DFT results

1. monoclinic Al3BN2P2 (space group Cm, no. 8), on the lattice of Al3BN2As2: r²SCAN (remark: without LO-TO splitting) maximum zone-center phonon frequency (no LO-TO splitting) 714 cm-1
2. rhombohedral ordered Sr0.5Ca0.5F (space group R-3m, no. 166): vdW-DF3-opt2 (remark: doubtful) average band velocity magnitude at E_F 2.719 10⁵ m/s
3. hexagonal AlPd2Y (space group P63/mmc, no. 194), at 9 GPa: PBEsol volume per atom 17.1 A^3/atom
4. trigonal In4NSb3 (space group P3m1, no. 156): r²SCAN density of states N(E) averaged over approximately E_F ± 0.2 eV 0.165 states/eV per atom
5. orthorhombic MnTe (space group Cmc21, no. 36), +2.4% uniaxial strain along [100], other dimensions held: HSE06 magnetic moment 0.00 μB per atom
6. monoclinic Ag3ScY2O6 (space group C2/m, no. 12): r²SCAN volume per atom 15.5 A^3/atom
7. cubic AuSrBaSb (space group F-43m, no. 216): PBEsol elastic stiffness c44 17.20 GPa, ν_VRH 0.280, longitudinal wave velocity of the polycrystalline aggregate 3.050 km s⁻¹, v_t (polycrystal) 1.687 km s⁻¹, Debye temperature derived from elastic moduli 177.4 K
8. Nb2NiSi2 (space group Immm): AM05 (remark: doubtful: it includes the strain energy of another functional's geometry) E_form -0.83 eV atom⁻¹
9. Cd2Hg2SSe3 (space group P3m1): Stillinger-Weber (force field) volume per atom 27.2 A^3/atom
10. tetragonal Ir2RhTa (space group P4/mmm, no. 123): SevenNet-l3i5 (machine-learned potential) lowest zone-centre optic mode frequency (negative when imaginary) 83.75 cm-1
11. orthorhombic Sn2Ag2Ca (space group Fmmm, no. 69): r²SCAN density of states N(E) averaged over approximately E_F ± 0.4 eV 0.352 states/eV per atom, ω_max(Γ) of the simulation cell 197.5 cm-1
12. HgTe (space group P3221): MS-B86bl (remark: doubtful: it relaxed to a cell whose proportions differ from the given one's by over 8%) theoretical bandgap 1.74 eV [experimental value: HgTe (phase not stated): band gap = 0.0 eV (zero-gap material)]
13. monoclinic ordered Si0.5Ge0.375Sn0.125 (space group Cm, no. 8): r²SCAN density of states N(E) averaged over approximately E_F ± 0.2 eV 0.015 states/eV per atom
14. cubic ZnBa (space group Pm-3m, no. 221): r²SCAN density of states N(E) averaged over approximately E_F ± 0.4 eV 0.814 states/eV per atom, isotropically averaged Drude plasma energy 4.957 eV, orientationally averaged ρλ figure of merit 13.64 10⁻¹⁶ Ω m²
15. rhombohedral Sn2HfSe6 (space group R-3, no. 148), +3.6% uniaxial strain along [11-20], other dimensions held: HSE06+D3(BJ) theoretical minimum vertical band gap 0.968 eV, strain energy 10.34 meV atom⁻¹, longitudinal stress in uniaxial tension (+) or compression (−) 3.595 GPa
16. rutile HfO2 (space group P42/mnm), -1% biaxial strain in the (001) plane: r²SCAN theoretical bandgap 4.61 eV [experimental value: HfO2 (phase not stated): band gap = 6.0 eV (gate oxide)]
17. orthorhombic NiRhY (space group Imma, no. 74): LDA (VWN) density of states N(E) averaged over approximately E_F ± 0.2 eV 0.900 states/eV per atom
18. Ga5NP4 (space group I-4): GFN1-xTB (tight binding) G_VRH 40.44 GPa, VRH Young's modulus 102.0 GPa, elastic stiffness c11 117.7 GPa, elastic stiffness c12 43.86 GPa, elastic stiffness c13 52.52 GPa, elastic stiffness c33 108.4 GPa
19. hexagonal SrKSb (space group P63/mmc, no. 194): r²SCAN (remark: without LO-TO splitting) maximum zone-center phonon frequency (no LO-TO splitting) 143 cm-1
20. tetragonal AgZnCa4 (space group I422, no. 97): optPBE-vdW density of states N(E) averaged over approximately E_F ± 0.4 eV 0.846 states/eV per atom
21. AuSn2 (space group Fm-3m): rSCAN (remark: doubtful: it includes the strain energy of another functional's geometry) E_form -0.02 eV atom⁻¹ [experimental value: AuSn2 (Pbca): formation enthalpy = -10.14 kcal/mol (298.15 K)]
22. WNiB (space group Cmcm): r2SCAN+rVV10 density of states N(E) averaged over approximately E_F ± 0.2 eV 0.474 states/eV per atom
23. cubic CdCu4Sc (space group F-43m, no. 216), +1.2% biaxial strain in the (110) plane: LDA volume per atom 13.6 A^3/atom
24. orthorhombic Rh5Sb3 (space group Cmmm, no. 65): HSE06 E_form -0.45 eV atom⁻¹